Relaxed structures from a DFT study of interstitial Mo in Bi3SbTe6 (R-3m)

They can include metastable forms and reference structures, such as a clean host or a free molecule. Learned potentials proposed many of the starting structures, and made any amorphous part.

A periodic cell (Bi18MoSb6Te36, net moment 2 μB), relaxed in HSE06:
61
Lattice="-4.3691 -2.5225 -10.4233 8.7383 5.045 -10.4233 0 -15.1351 0" pbc="T T T"
Sb 4.352 -7.577 -18.803
Bi 4.372 -0.052 -18.824
Te 4.345 -10.012 -17.117
Te 2.231 -6.311 -17.145
Te 4.391 -2.53 -17.086
Te 2.214 1.276 -16.99
Te 0.007 -12.767 -14.222
Te 2.262 -8.812 -14.158
Te 6.518 -8.768 -14.164
Te 0.002 -5.102 -14.207
Te 4.344 -5.076 -14.164
Te 2.055 -1.177 -14.225
Te 6.607 -1.2 -14.157
Te 4.423 2.553 -14.213
Bi 2.256 -11.354 -12.473
Bi -2.235 -11.338 -12.467
Bi 0.011 -7.611 -12.483
Bi -2.133 -3.795 -12.491
Bi 2.17 -3.834 -12.468
Bi 6.523 -3.752 -12.483
Bi 4.4 0.063 -12.474
Bi 6.602 3.812 -12.467
Sb 4.389 -7.597 -12.422
Sb 0.09 0.052 -12.328
Te 4.378 -10.068 -10.482
Te 2.194 -6.297 -10.453
Te 6.577 1.256 -10.483
Te -2.173 -13.875 -10.378
Te 0.023 -10.144 -10.425
Te -2.184 -6.286 -10.445
Te 6.572 -6.316 -10.444
Te -4.347 -2.509 -10.436
Te 0.004 -2.513 -10.377
Te 4.334 -2.474 -10.424
Te 2.155 1.244 -10.438
Bi -0.042 -12.666 -8.384
Bi -2.189 -8.857 -8.404
Bi 2.205 -8.796 -8.429
Bi 6.509 -8.802 -8.4
Sb -0.017 -5.056 -8.38
Bi 4.342 -5.033 -8.405
Bi -2.19 -1.265 -8.373
Bi 2.117 -1.27 -8.383
Bi 6.593 -1.262 -8.43
Sb 4.308 2.487 -8.117
Te -2.258 -11.379 -6.691
Te 0.019 -7.526 -6.722
Te 4.373 -7.541 -6.663
Te -2.128 -3.843 -6.691
Te 2.123 -3.834 -6.691
Te -0.022 -0.012 -6.611
Te 2.107 -11.294 -6.528
Te 4.383 -0.095 -6.529
Mo 4.352 2.514 -5.421
Te 2.29 -13.811 -3.833
Te -0.045 -10.062 -3.784
Te 2.144 -6.311 -3.741
Te 0.034 -2.585 -3.741
Bi 0.015 -12.562 -2.067
Sb -0.016 -5.013 -1.999
Te 0.014 -7.563 -0.029

A periodic cell (Bi18MoSb6Te36, charge -2, net moment 2 μB), relaxed in HSE06:
61
Lattice="-4.3691 -2.5225 -10.4233 8.7383 5.045 -10.4233 0 -15.1351 0" pbc="T T T"
Sb 4.369 -7.59 -18.803
Bi 4.328 -0.035 -18.827
Te 4.351 -10.015 -17.13
Te 2.225 -6.332 -17.095
Te 4.37 -2.518 -17.036
Te 2.205 1.272 -17
Te 0.039 -12.83 -14.288
Te 2.014 -1.12 -14.29
Te 0.024 -5.08 -14.212
Te 4.37 -5.079 -14.166
Te 4.416 2.548 -14.186
Te 2.259 -8.806 -14.145
Te 6.508 -8.761 -14.146
Te 6.612 -1.204 -14.144
Bi 2.23 -11.354 -12.467
Bi -2.183 -11.327 -12.483
Bi 0.009 -7.573 -12.471
Bi -2.136 -3.772 -12.496
Bi 2.207 -3.795 -12.482
Bi 6.554 -3.772 -12.472
Bi 4.387 0.039 -12.469
Sb 4.401 -7.584 -12.395
Sb 0.061 0.036 -12.388
Bi 6.588 3.804 -12.449
Te -4.322 -10.09 -10.452
Te 4.364 -10.057 -10.473
Te 2.208 -6.265 -10.451
Te 6.58 1.238 -10.473
Te -2.207 -13.853 -10.376
Te 0.023 -10.129 -10.399
Te -2.178 -6.285 -10.435
Te 6.574 -6.311 -10.436
Te 0.006 -2.552 -10.375
Te -4.351 -2.511 -10.428
Te 4.348 -2.483 -10.4
Te 2.118 1.223 -10.446
Bi -2.176 -16.389 -8.389
Bi -0.045 -12.647 -8.383
Bi -2.196 -8.816 -8.371
Bi 6.502 -8.848 -8.404
Bi 2.185 -8.733 -8.421
Bi 4.373 -5.06 -8.37
Sb -0.022 -5.035 -8.379
Bi 2.133 -1.282 -8.382
Bi 6.636 -1.311 -8.42
Sb 4.269 2.464 -8.183
Te -2.263 -11.362 -6.677
Te -0.001 -7.521 -6.67
Te -2.128 -3.833 -6.704
Te 2.132 -3.847 -6.676
Te 2.092 -11.287 -6.573
Te 4.374 -7.565 -6.613
Te 4.382 -0.112 -6.572
Te -0.019 -0.011 -6.604
Mo 4.293 2.479 -5.495
Te 2.276 1.313 -3.918
Te -0.019 -10.053 -3.789
Te 2.156 -6.289 -3.743
Te 0.034 -2.597 -3.723
Bi 0.037 -12.576 -2.073
Sb 0.004 -5.009 -1.971

A periodic cell (Bi18MoSb6Te36, charge -2, net moment 2 μB), relaxed in HSE06:
61
Lattice="-4.3691 -2.5225 -10.4233 8.7383 5.045 -10.4233 0 -15.1351 0" pbc="T T T"
Sb 4.37 -7.614 -18.836
Bi 4.325 -0.01 -18.765
Te 2.259 -6.348 -17.157
Te 4.361 -10 -17.133
Te 4.372 -2.545 -17.071
Te 2.321 1.341 -16.849
Te 0.01 -12.669 -14.271
Te 2.14 -1.224 -14.272
Te -0.005 -5.087 -14.201
Te 4.35 -5.104 -14.16
Te 4.455 2.572 -14.202
Te 2.247 -8.79 -14.145
Te 6.502 -8.785 -14.128
Te 6.618 -1.227 -14.145
Bi 2.245 -11.339 -12.474
Bi -0.03 -7.588 -12.481
Bi 6.521 -3.801 -12.481
Bi -2.155 -3.733 -12.506
Bi 4.409 0.046 -12.476
Bi -2.24 -11.308 -12.443
Sb 4.403 -7.633 -12.381
Bi 2.195 -3.853 -12.444
Sb 0.161 0.093 -12.442
Bi 6.58 3.8 -12.409
Te 4.366 -10.079 -10.452
Te 2.121 1.225 -10.517
Te 6.561 1.254 -10.452
Te -2.148 -13.88 -10.411
Te 0.016 -10.142 -10.429
Te -2.208 -6.274 -10.43
Te 2.19 -6.31 -10.438
Te 6.571 -6.343 -10.43
Te -4.351 -2.512 -10.405
Te 0.014 -2.488 -10.411
Te 4.333 -2.483 -10.429
Bi -0.042 -12.643 -8.366
Bi -2.203 -8.803 -8.428
Bi 2.163 -8.772 -8.434
Bi 4.383 -5.074 -8.428
Sb -0.04 -5.021 -8.413
Bi -2.175 -1.256 -8.436
Bi 2.137 -1.282 -8.367
Bi 6.591 -1.308 -8.433
Bi 6.523 -8.861 -8.343
Sb 4.176 2.412 -8.147
Te -2.252 -11.376 -6.709
Te 0 -7.482 -6.735
Te -2.11 -3.837 -6.71
Te 2.13 -3.83 -6.709
Te 4.351 -7.554 -6.648
Te -0.034 -0.02 -6.622
Te 2.13 -11.297 -6.527
Te 4.388 -0.075 -6.525
Mo 4.415 2.55 -5.393
Te 2.227 1.286 -3.949
Te -0.039 -10.072 -3.778
Te 2.124 -6.294 -3.735
Te 0.011 -2.59 -3.704
Bi 0.058 -12.612 -2.083
Sb -0.041 -4.983 -1.956
Te -0.002 -7.561 -0.013

A periodic cell (Bi18MoSb6Te36, charge -1, net moment 3 μB), relaxed in HSE06:
61
Lattice="-4.3691 -2.5225 -10.4233 8.7383 5.045 -10.4233 0 -15.1351 0" pbc="T T T"
Sb 4.36 -7.584 -18.811
Bi 4.367 -0.045 -18.83
Te 4.355 -10.013 -17.13
Te 2.236 -6.327 -17.145
Te 4.377 -2.532 -17.078
Te 2.21 1.273 -17.002
Te 0.008 -12.733 -14.246
Te 2.256 -8.806 -14.152
Te 0.005 -5.089 -14.208
Te 4.352 -5.083 -14.157
Te 2.086 -1.19 -14.248
Te 6.608 -1.209 -14.152
Te 4.421 2.551 -14.204
Te 6.512 -8.776 -14.148
Bi 2.24 -11.355 -12.468
Bi -2.224 -11.327 -12.456
Bi 0.002 -7.589 -12.484
Bi -2.141 -3.78 -12.481
Bi 2.185 -3.829 -12.456
Bi 6.537 -3.771 -12.483
Bi 4.393 0.049 -12.467
Sb 4.393 -7.601 -12.413
Sb 0.084 0.048 -12.383
Bi 6.585 3.802 -12.45
Te 4.369 -10.063 -10.469
Te 6.577 1.247 -10.469
Te -2.168 -13.872 -10.398
Te 0.02 -10.139 -10.423
Te -2.183 -6.296 -10.437
Te 2.194 -6.299 -10.445
Te 6.563 -6.311 -10.436
Te -4.351 -2.512 -10.43
Te 0.009 -2.509 -10.397
Te 4.337 -2.48 -10.422
Te 2.148 1.24 -10.449
Bi -0.028 -12.652 -8.38
Bi -2.2 -8.834 -8.4
Bi 2.184 -8.783 -8.436
Bi 6.514 -8.81 -8.405
Bi 4.356 -5.054 -8.4
Sb -0.019 -5.044 -8.388
Bi -2.179 -1.257 -8.389
Bi 2.136 -1.265 -8.38
Bi 6.594 -1.285 -8.437
Sb 4.322 2.496 -8.12
Te -2.257 -11.377 -6.694
Te 4.364 -7.552 -6.654
Te 0.009 -7.512 -6.721
Te -2.126 -3.833 -6.705
Te 2.127 -3.834 -6.693
Te -0.024 -0.013 -6.616
Te 2.1 -11.291 -6.529
Te 4.383 -0.103 -6.533
Mo 4.349 2.511 -5.407
Te 2.269 -13.822 -3.842
Te -0.033 -10.066 -3.785
Te 2.143 -6.3 -3.734
Te 0.025 -2.585 -3.723
Bi 0.023 -12.577 -2.057
Sb -0.018 -5.009 -1.99
Te 0.012 -7.563 -0.022

A periodic cell (Bi18MoSb6Te36, charge +1, net moment 1 μB), relaxed in HSE06:
61
Lattice="-4.3691 -2.5225 -10.4233 8.7383 5.045 -10.4233 0 -15.1351 0" pbc="T T T"
Sb 4.335 -7.556 -18.796
Bi 4.403 -0.041 -18.808
Te 4.34 -10.01 -17.106
Te 2.219 -6.298 -17.15
Te 4.38 -2.527 -17.093
Te 2.226 1.283 -16.996
Te 0.019 -12.803 -14.174
Te 2.266 -8.805 -14.158
Te 6.524 -8.764 -14.183
Te -0.01 -5.109 -14.212
Te 4.332 -5.073 -14.174
Te 6.613 -1.202 -14.159
Te 2.03 -1.146 -14.174
Te 4.436 2.56 -14.233
Bi -2.247 -11.365 -12.489
Bi 2.307 -11.331 -12.46
Bi 0.007 -7.62 -12.478
Bi -2.145 -3.797 -12.503
Bi 2.14 -3.83 -12.489
Bi 6.513 -3.752 -12.478
Bi 4.448 0.096 -12.459
Bi 6.617 3.82 -12.488
Sb 4.387 -7.573 -12.443
Sb 0.088 0.052 -12.265
Te 4.379 -10.068 -10.504
Te -2.187 -6.29 -10.451
Te 2.192 -6.298 -10.463
Te 6.578 1.258 -10.505
Te -2.187 -13.871 -10.358
Te 0.016 -10.148 -10.431
Te 6.567 -6.316 -10.45
Te -4.345 -2.508 -10.439
Te 0 -2.524 -10.359
Te 4.327 -2.479 -10.431
Te 2.168 1.252 -10.417
Bi -0.065 -12.688 -8.389
Bi -2.19 -8.857 -8.416
Bi 2.226 -8.83 -8.421
Bi 6.534 -8.78 -8.384
Sb -0.007 -5.079 -8.375
Bi 4.343 -5.034 -8.417
Bi -2.194 -1.266 -8.365
Bi 2.087 -1.28 -8.388
Bi 6.574 -1.226 -8.422
Sb 4.324 2.497 -8.11
Te -2.272 -11.38 -6.696
Te 4.371 -7.552 -6.668
Te 0.024 -7.541 -6.728
Te -2.13 -3.849 -6.683
Te 2.117 -3.846 -6.697
Te -0.03 -15.151 -6.597
Te 2.099 -11.302 -6.525
Te 4.372 -0.098 -6.527
Mo 4.372 2.524 -5.427
Te 2.308 -13.799 -3.815
Te -0.057 -10.07 -3.79
Te 2.141 -6.323 -3.752
Te 0.041 -2.582 -3.759
Bi 0.007 -12.571 -2.08
Sb 0.003 -5.028 -2.02
Te 0.01 -7.565 -0.039

A periodic cell (Bi18MoSb6Te36, charge +4, net moment 2 μB), relaxed in DD-RSH-CAM:
61
Lattice="-4.3691 -2.5225 -10.4233 8.7383 5.045 -10.4233 0 -15.1351 0" pbc="T T T"
Bi 4.464 -0.073 -18.827
Sb 4.32 -7.531 -18.743
Te 2.05 1.183 -17.187
Te 4.322 -10.017 -17.054
Te 2.221 -6.291 -17.077
Te 4.405 -2.533 -17.046
Te 4.434 2.557 -14.279
Te 2.259 -8.791 -14.224
Te 6.518 -8.752 -14.221
Te -0.008 -5.086 -14.238
Te 4.335 -5.07 -14.202
Te 6.623 -1.216 -14.222
Te 0.027 -12.789 -14.075
Te 2.052 -1.144 -14.073
Bi -2.261 -11.375 -12.46
Bi 2.335 -11.303 -12.469
Bi 0.047 -7.622 -12.491
Sb 4.365 -7.51 -12.531
Bi -2.163 -3.898 -12.455
Bi 2.122 -3.833 -12.463
Bi 6.533 -3.718 -12.492
Bi 4.489 0.106 -12.466
Bi 6.616 3.818 -12.525
Sb 0 0.001 -12.16
Te 4.385 -10.074 -10.502
Te 6.578 1.264 -10.504
Te 0.015 -10.121 -10.429
Te -2.18 -6.308 -10.428
Te 2.184 -6.307 -10.426
Te 6.552 -6.301 -10.427
Te 4.35 -2.495 -10.427
Te 2.182 1.26 -10.415
Te -2.205 -13.874 -10.34
Te -0.013 -2.539 -10.343
Sb 4.369 2.522 -8.656
Bi -0.112 -12.714 -8.373
Bi -2.166 -8.895 -8.365
Bi 2.245 -8.771 -8.406
Bi 6.541 -8.711 -8.403
Bi 4.322 -4.996 -8.363
Bi 2.039 -1.308 -8.374
Bi 6.633 -1.235 -8.404
Sb 0.007 -5.104 -8.319
Bi -2.238 -1.292 -8.322
Te 2.313 -11.454 -6.759
Te 4.347 0.157 -6.758
Te 0.031 -7.542 -6.654
Te -0.063 -15.168 -6.564
Te -2.26 -11.393 -6.626
Te 4.377 -7.531 -6.623
Te -2.147 -3.862 -6.63
Te 2.113 -3.83 -6.624
Mo 4.369 2.521 -5.218
Te -0.037 -10.077 -3.813
Te 2.147 -6.32 -3.777
Te 0.051 -2.592 -3.796
Te 2.329 -13.784 -3.652
Sb 0.045 -5.078 -2.105
Bi -0.093 -12.535 -2.026
Te -0.001 -7.567 -0.004
Te 0.003 0.002 -0.004

A periodic cell (Bi18MoSb6Te36, charge +3, net moment 3 μB), relaxed in DD-RSH-CAM:
61
Lattice="-4.3691 -2.5225 -10.4233 8.7383 5.045 -10.4233 0 -15.1351 0" pbc="T T T"
Sb 4.329 -7.541 -18.76
Bi 4.454 -0.063 -18.82
Te 2.083 1.202 -17.15
Te 4.337 -10.016 -17.051
Te 2.229 -6.289 -17.091
Te 4.401 -2.532 -17.054
Te 4.43 2.557 -14.278
Te 2.259 -8.797 -14.202
Te 6.508 -8.763 -14.221
Te -0.007 -5.079 -14.223
Te 4.334 -5.076 -14.185
Te 6.618 -1.212 -14.201
Te 0.027 -12.751 -14.117
Te 2.08 -1.168 -14.116
Bi -2.253 -11.377 -12.452
Bi 2.335 -11.315 -12.454
Bi 0.039 -7.615 -12.478
Sb 4.368 -7.519 -12.509
Bi -2.17 -3.886 -12.455
Bi 2.128 -3.83 -12.453
Bi 6.532 -3.727 -12.479
Bi 4.476 0.112 -12.454
Bi 6.61 3.815 -12.525
Sb 0.011 0.007 -12.224
Te 4.387 -10.071 -10.488
Te 6.578 1.266 -10.487
Te -2.209 -13.876 -10.359
Te 0.021 -10.126 -10.427
Te -2.179 -6.315 -10.426
Te 2.185 -6.306 -10.426
Te 6.549 -6.298 -10.425
Te -0.014 -2.542 -10.36
Te 4.348 -2.486 -10.426
Te 2.184 1.261 -10.421
Sb 4.358 2.516 -8.61
Bi -0.103 -12.722 -8.392
Bi -2.163 -8.884 -8.373
Bi 2.241 -8.777 -8.408
Bi 6.542 -8.724 -8.395
Bi 4.332 -4.998 -8.372
Bi 2.038 -1.295 -8.393
Bi 6.625 -1.236 -8.408
Sb 0.003 -5.093 -8.337
Bi -2.236 -1.291 -8.325
Te 2.285 -11.437 -6.726
Te 0.036 -7.537 -6.666
Te 4.345 0.131 -6.727
Te -2.25 -11.397 -6.647
Te 4.377 -7.533 -6.631
Te -2.136 -3.848 -6.628
Te 2.112 -3.817 -6.646
Te -0.058 -0.033 -6.57
Mo 4.368 2.522 -5.218
Te -0.032 -10.08 -3.8
Te 2.139 -6.32 -3.76
Te 0.035 -2.595 -3.797
Te 2.29 1.323 -3.694
Sb 0.041 -5.07 -2.085
Bi -0.081 -12.548 -2.031
Te 0 -7.567 -0.002
Te 0.002 0.001 -0.003

A periodic cell (Bi18MoSb6Te36, charge +2, net moment 2 μB), relaxed in DD-RSH-CAM:
61
Lattice="-4.3691 -2.5225 -10.4233 8.7383 5.045 -10.4233 0 -15.1351 0" pbc="T T T"
Sb 4.338 -7.551 -18.79
Bi 4.422 -0.055 -18.818
Te 4.345 -10.014 -17.084
Te 2.228 -6.297 -17.13
Te 4.385 -2.527 -17.059
Te 2.246 1.296 -16.98
Te 4.442 2.564 -14.26
Te 0.036 -12.782 -14.169
Te 2.267 -8.813 -14.183
Te 6.518 -8.766 -14.206
Te -0.01 -5.098 -14.244
Te 4.336 -5.08 -14.194
Te 6.607 -1.199 -14.183
Te 2.057 -1.142 -14.168
Bi -2.244 -11.366 -12.509
Bi 2.328 -11.325 -12.456
Bi 0.019 -7.627 -12.486
Bi -2.149 -3.827 -12.5
Bi 2.142 -3.827 -12.511
Bi 6.513 -3.739 -12.485
Bi 4.464 0.111 -12.455
Bi 6.623 3.822 -12.494
Sb 4.382 -7.571 -12.449
Sb 0.069 0.041 -12.246
Te 4.385 -10.071 -10.491
Te 6.577 1.264 -10.49
Te -2.19 -13.87 -10.375
Te 0.012 -10.132 -10.431
Te -2.188 -6.296 -10.443
Te 2.186 -6.306 -10.449
Te 6.561 -6.314 -10.441
Te -4.347 -2.51 -10.435
Te 0 -2.528 -10.377
Te 4.338 -2.491 -10.428
Te 2.164 1.249 -10.419
Bi -0.091 -12.709 -8.389
Bi -2.182 -8.863 -8.403
Bi 2.235 -8.795 -8.426
Bi 6.532 -8.755 -8.393
Sb 0 -5.08 -8.37
Bi 4.341 -5.025 -8.403
Bi -2.204 -1.272 -8.355
Bi 2.055 -1.292 -8.389
Bi 6.609 -1.235 -8.426
Sb 4.302 2.485 -8.165
Te -2.262 -11.386 -6.668
Te 0.028 -7.534 -6.707
Te -2.131 -3.843 -6.662
Te 2.117 -3.834 -6.668
Te -0.042 -15.157 -6.566
Te 4.373 -7.55 -6.635
Te 2.11 -11.332 -6.543
Te 4.349 -0.073 -6.544
Mo 4.37 2.523 -5.399
Te 2.272 -13.82 -3.816
Te -0.047 -10.074 -3.821
Te 2.137 -6.317 -3.769
Te 0.037 -2.586 -3.783
Bi -0.021 -12.56 -2.074
Sb 0.001 -5.033 -2.025
Te 0.001 -7.566 -0.024

A periodic cell (Bi18MoSb6Te36, charge +1, net moment 3 μB), relaxed in DD-RSH-CAM:
61
Lattice="-4.3691 -2.5225 -10.4233 8.7383 5.045 -10.4233 0 -15.1351 0" pbc="T T T"
Sb 4.356 -7.571 -18.794
Bi 4.393 -0.07 -18.836
Te 4.351 -10.02 -17.1
Te 2.241 -6.312 -17.13
Te 4.392 -2.53 -17.048
Te 2.238 1.292 -16.99
Te 0.017 -12.736 -14.192
Te 2.263 -8.821 -14.182
Te 6.511 -8.775 -14.185
Te 0.002 -5.092 -14.242
Te 4.35 -5.082 -14.184
Te 2.088 -1.182 -14.192
Te 6.599 -1.197 -14.182
Te 4.418 2.551 -14.243
Bi -2.229 -11.339 -12.486
Bi 2.273 -11.347 -12.469
Bi 0.025 -7.613 -12.496
Bi -2.133 -3.824 -12.487
Bi 2.173 -3.827 -12.487
Bi 6.527 -3.739 -12.495
Bi 4.417 0.074 -12.468
Bi 6.6 3.81 -12.475
Sb 4.384 -7.598 -12.427
Sb 0.062 0.036 -12.299
Te 4.383 -10.065 -10.47
Te 6.581 1.26 -10.469
Te -2.179 -13.874 -10.4
Te 0.017 -10.123 -10.424
Te -2.184 -6.292 -10.437
Te 2.189 -6.302 -10.439
Te 6.565 -6.312 -10.436
Te -4.351 -2.512 -10.434
Te 0.002 -2.518 -10.4
Te 4.349 -2.492 -10.422
Te 2.152 1.242 -10.441
Bi -0.066 -12.681 -8.383
Bi -2.189 -8.862 -8.39
Bi 2.214 -8.771 -8.43
Bi 6.505 -8.773 -8.411
Sb -0.01 -5.054 -8.372
Bi 4.339 -5.032 -8.39
Bi -2.195 -1.268 -8.367
Bi 2.092 -1.284 -8.383
Bi 6.619 -1.265 -8.431
Sb 4.296 2.481 -8.165
Te -2.245 -11.385 -6.662
Te 0.023 -7.516 -6.705
Te -2.133 -3.834 -6.676
Te 2.126 -3.819 -6.662
Te 2.102 -11.304 -6.559
Te 4.374 -7.542 -6.625
Te 4.37 -0.095 -6.56
Te -0.025 -0.013 -6.582
Mo 4.349 2.511 -5.403
Te 2.251 -13.833 -3.831
Te -0.037 -10.066 -3.819
Te 2.142 -6.304 -3.76
Te 0.027 -2.587 -3.76
Bi -0.011 -12.547 -2.062
Sb -0.02 -5.018 -2.003
Te 0.006 -7.565 -0.015

A periodic cell (Bi18MoSb6Te36), relaxed in DD-RSH-CAM:
61
Lattice="-4.3691 -2.5225 -10.4233 8.7383 5.045 -10.4233 0 -15.1351 0" pbc="T T T"
Sb 4.345 -7.564 -18.803
Bi 4.361 -0.023 -18.786
Te 4.338 -10.02 -17.088
Te 2.202 -6.308 -17.1
Te 4.373 -2.517 -17.036
Te 2.249 1.295 -16.924
Te -0.016 -5.109 -14.261
Te 0.049 -12.86 -14.201
Te 2.263 -8.808 -14.182
Te 6.526 -8.752 -14.21
Te 4.339 -5.057 -14.228
Te 6.609 -1.201 -14.182
Te 1.998 -1.09 -14.202
Te 4.433 2.558 -14.246
Bi -2.219 -11.381 -12.542
Bi 2.301 -11.333 -12.457
Bi 0.002 -7.607 -12.485
Bi -2.133 -3.79 -12.508
Bi 2.14 -3.796 -12.544
Bi 6.523 -3.762 -12.485
Bi 4.442 0.092 -12.455
Bi 6.615 3.82 -12.496
Sb 4.39 -7.564 -12.442
Sb 0.064 0.037 -12.269
Te 4.378 -10.05 -10.523
Te -2.188 -6.293 -10.455
Te 2.192 -6.286 -10.467
Te 6.564 -6.315 -10.453
Te 6.592 1.248 -10.523
Te 0.01 -10.144 -10.43
Te -4.345 -2.508 -10.432
Te 4.327 -2.486 -10.429
Te 2.17 1.254 -10.394
Te -2.22 -13.856 -10.346
Te -0.004 -2.561 -10.347
Bi -0.046 -12.67 -8.372
Bi -2.199 -8.851 -8.398
Bi 2.218 -8.808 -8.393
Bi 6.53 -8.825 -8.361
Sb -0.009 -5.068 -8.381
Bi 4.344 -5.046 -8.399
Bi -2.178 -1.257 -8.363
Bi 2.109 -1.271 -8.372
Bi 6.591 -1.246 -8.395
Sb 4.326 2.497 -8.118
Te -2.277 -11.377 -6.662
Te 0.008 -7.551 -6.678
Te 2.118 -3.853 -6.664
Te -2.142 -3.846 -6.664
Te -0.016 -15.141 -6.562
Te 4.375 -7.563 -6.612
Te 2.098 -11.317 -6.537
Te 4.36 -0.091 -6.542
Mo 4.342 2.507 -5.462
Te 2.32 -13.791 -3.826
Te -0.059 -10.076 -3.837
Te 2.159 -6.326 -3.806
Te 0.05 -2.587 -3.785
Bi 0.019 -12.564 -2.082
Sb 0.013 -5.031 -2.019
Te 0.022 -7.571 -0.044

A periodic cell (Bi18MoSb6Te36, charge -1, net moment 1 μB), relaxed in DD-RSH-CAM:
61
Lattice="-4.3691 -2.5225 -10.4233 8.7383 5.045 -10.4233 0 -15.1351 0" pbc="T T T"
Sb 4.357 -7.581 -18.799
Bi 4.337 -0.042 -18.808
Te 4.34 -10.017 -17.092
Te 2.214 -6.319 -17.074
Te 4.382 -2.521 -17.015
Te 2.236 1.288 -16.927
Te 0.041 -12.829 -14.256
Te 0.009 -5.102 -14.257
Te 2.019 -1.115 -14.258
Te 2.26 -8.81 -14.185
Te 6.515 -8.75 -14.195
Te 4.355 -5.073 -14.216
Te 6.606 -1.201 -14.185
Te 4.427 2.554 -14.226
Bi -2.217 -11.337 -12.509
Bi 2.255 -11.346 -12.473
Bi 0.006 -7.601 -12.487
Bi -2.124 -3.8 -12.496
Bi 2.18 -3.816 -12.51
Bi 6.531 -3.761 -12.488
Bi 4.406 0.058 -12.472
Bi 6.608 3.816 -12.476
Sb 4.391 -7.584 -12.415
Sb 0.06 0.034 -12.327
Te -4.333 -10.093 -10.46
Te 4.379 -10.053 -10.491
Te 2.2 -6.274 -10.461
Te 6.589 1.251 -10.491
Te -2.214 -13.857 -10.36
Te 0.021 -10.132 -10.414
Te -2.18 -6.286 -10.448
Te 6.573 -6.312 -10.448
Te -0.002 -2.556 -10.36
Te -4.343 -2.507 -10.428
Te 4.343 -2.483 -10.415
Te 2.144 1.238 -10.425
Bi -0.051 -12.661 -8.381
Bi -2.196 -8.847 -8.378
Bi 6.5 -8.838 -8.383
Bi 2.201 -8.742 -8.41
Sb -0.018 -5.049 -8.376
Bi 4.348 -5.044 -8.38
Bi -2.182 -1.26 -8.363
Bi 2.117 -1.281 -8.381
Bi 6.638 -1.294 -8.412
Sb 4.274 2.469 -8.175
Te 0.004 -7.536 -6.651
Te -2.136 -3.845 -6.667
Te -0.008 -15.138 -6.572
Te -2.265 -11.368 -6.647
Te 2.109 -11.302 -6.56
Te 4.377 -7.553 -6.591
Te 2.13 -3.847 -6.647
Te 4.38 -0.089 -6.562
Mo 4.326 2.498 -5.473
Te 2.29 -13.81 -3.869
Te -0.041 -10.057 -3.835
Te 2.154 -6.304 -3.794
Te 0.046 -2.596 -3.771
Bi 0.017 -12.551 -2.072
Sb -0.004 -5.019 -1.991

A periodic cell (Bi18MoSb6Te36, charge -2), relaxed in DD-RSH-CAM:
61
Lattice="-4.3691 -2.5225 -10.4233 8.7383 5.045 -10.4233 0 -15.1351 0" pbc="T T T"
Sb 4.374 -7.608 -18.776
Bi 4.266 -0.061 -18.833
Te 4.355 -10.015 -17.086
Te 2.244 -6.309 -17.052
Te 4.419 -2.505 -16.986
Te 2.179 1.258 -16.984
Te -0.019 -12.922 -14.345
Te 1.907 -1.118 -14.345
Te 2.271 -8.814 -14.159
Te 6.514 -8.761 -14.184
Te 0.026 -5.088 -14.239
Te 4.379 -5.05 -14.193
Te 6.609 -1.193 -14.16
Te 4.401 2.539 -14.204
Bi 2.199 -11.369 -12.51
Bi -2.168 -11.338 -12.512
Bi 0.029 -7.578 -12.464
Bi -2.121 -3.784 -12.509
Bi 2.204 -3.773 -12.513
Bi 6.56 -3.754 -12.465
Bi 4.361 0.02 -12.51
Bi 6.584 3.801 -12.463
Sb 4.411 -7.584 -12.381
Sb 0.03 0.018 -12.376
Te 4.361 -10.058 -10.47
Te 2.11 1.218 -10.469
Te 6.576 1.237 -10.47
Te -2.219 -13.857 -10.364
Te -4.296 -10.081 -10.444
Te 0.044 -10.111 -10.384
Te -2.169 -6.268 -10.428
Te 6.594 -6.311 -10.427
Te 2.228 -6.247 -10.445
Te -0.005 -2.56 -10.365
Te -4.351 -2.512 -10.423
Te 4.373 -2.473 -10.384
Bi -0.044 -12.655 -8.391
Bi 6.452 -8.887 -8.409
Bi -2.172 -8.831 -8.358
Bi 2.226 -8.714 -8.377
Sb -0.034 -5.02 -8.355
Bi 4.373 -5.032 -8.358
Bi 2.122 -1.28 -8.392
Bi 6.674 -1.283 -8.378
Bi -2.185 -1.262 -8.346
Sb 4.226 2.44 -8.244
Te -2.129 -3.835 -6.662
Te -2.229 -11.363 -6.644
Te 2.11 -11.3 -6.596
Te 0.028 -7.513 -6.631
Te 4.41 -7.532 -6.563
Te 2.152 -3.818 -6.644
Te 4.374 -0.09 -6.601
Te -0.002 0 -6.571
Mo 4.248 2.452 -5.549
Te 2.274 -13.819 -3.913
Te -0.022 -10.049 -3.814
Te 2.187 -6.295 -3.769
Te 0.039 -2.591 -3.761
Bi 0.03 -12.558 -2.083
Sb 0.006 -5.002 -1.959
